Simulation summary

r²SCAN+U+rVV10 predicts that rhombohedral Na3Tl3VCl8 (R-3m, no. 166) has a me* (∥ ab) of 0.59 m_0 and an electron effective mass me* along the c direction of 0.77 m_0. r²SCAN+U+rVV10 predicts that C10H22MnN4O16P4 (P-1) has a me* (4° from [001]) of 11 m_0. DFT-r2SCAN predicts that Rb2CuAuH6 (I4/mmm) has a me* (∥ ab) of 0.44 m_0 and an electron effective mass me* along the c direction of 3.6 m_0. DFT-r2SCAN predicts that triclinic VO2F (vanadium dioxyfluoride) (P1, no. 1) has an effective electron mass along a direction 3° from [010] of 1.4 m_0, a mn* at 5° to the bc-plane normal of 12 m_0 and an electron effective mass at 4° from c* of 35 m_0. DFT-r2SCAN gives rhombohedral SrGa2As2O7 (R32, no. 155) a me* (∥ ab) of 1.1 m_0. DFT-r2SCAN gives SrVO3Cl (Pnma) an electron effective mass along b of 1.7 m_0, an electron effective mass along a of 6.7 m_0 and an electron effective mass me* along the c direction of 10 m_0. r²SCAN+rVV10 predicts that Tl2SrTa2O7 (C2/m) has an electron effective mass along a of 0.32 m_0 and an electron effective mass along b of 0.32 m_0. r²SCAN+U+rVV10 predicts that triclinic RbBa2MnCl8 (P-1, no. 2) has an electron effective mass at 4° from [011] of 5.5 m_0 and an effective mass mn* for electrons 4° away from the a axis of 12 m_0.